Computed values

PET-OMAD-S (machine-learned potential) run on Al2HgSe2 in #166 (remark: doubtful: it relaxed to a cell whose proportions differ from the given one's by over 8%) finished: bulk modulus = 21 GPa
r2SCAN+D3(BJ) run on ceria (CeO2) in #225, +1.5% shear, axes [001] and [110] finished: static permittivity = 27.7 [experiment: unstrained CeO2 (Fm-3m): static permittivity = 22 (ceramic)]
PBEsol run on Zn4Se2STe in Pm (remark: doubtful) finished: mean electronic relative permittivity = 7.508, long-wavelength refractive index (mean over directions) = 2.740
r2SCAN run on Ni2Co in #69 finished: density of states within about 0.4 eV of the Fermi level = 0.910 states/eV per atom, spin polarisation near the Fermi level = -70.26 %, largest spin moment on one atom = 1.983 μB
PET-MAD-S 1.6+D3(BJ) (machine-learned potential) run on CuC2NH2I in #2 finished: shear modulus (Hill average) = 8.23 GPa, Young's modulus (Hill average) = 21.58 GPa, highest zone-centre vibration of the computed cell = 3163 cm⁻¹, Poisson's ratio (Hill average) = 0.311
LDA run on ordered Sr0.5Ca0.5Br in #166 finished: density of states within about 0.2 eV of the Fermi level = 0.536 states/eV per atom, mean Fermi velocity = 3.763 10⁵ m/s, elastic constant C11 = 29.89 GPa, elastic constant C12 = 15.58 GPa, elastic constant C13 = 13.46 GPa, elastic constant C33 = 54.78 GPa
HSE06 run on ordered Zn0.5Cd0.5Al1.5Ga0.5O4 in #2 finished: energy of formation = -2.27 eV per atom
PBEsol run on CuAuRb2S2 in #12 finished: theoretical band gap = 1.33 eV
PBEsol run on Ca3SeTe2 in #164 finished: hole mass (harmonic mean over directions) = 0.330 m_e, shear modulus (Hill average) = 28.12 GPa, Young's modulus (Hill average) = 69.53 GPa, elastic constant C11 = 78.85 GPa, elastic constant C12 = 22.98 GPa
PBEsol run on CuBa2O2F2 in #139 finished: energy of formation = -2.64 eV per atom
MACE-MPA-0 (machine-learned potential) run on ordered Si0.1Ge0.9 in #160 (remark: without LO-TO splitting) finished: top optical phonon = 345 cm⁻¹
vdW-DF-cx run on ReSnS3Se in #156 (remark: doubtful: it includes the strain energy of another functional's geometry) finished: energy of formation = -0.23 eV per atom
PET-OMAD-S (machine-learned potential) run on RuGe in #221 finished: Poisson's ratio (Hill average) = 0.327, longitudinal speed of sound in a polycrystal = 5.566 km/s, transverse speed of sound in a polycrystal = 2.821 km/s, elastic Debye temperature = 395.7 K
r2SCAN run on Al2GaCd2 in #10 finished: energy of formation = 0.21 eV per atom
rVV10 run on PbMgS2 in #186 (remark: without LO-TO splitting) finished: top optical phonon = 383 cm⁻¹
r2SCAN+rVV10 run on ordered TiS0.5Se1.5 in #164 finished: energy of formation = -1.38 eV per atom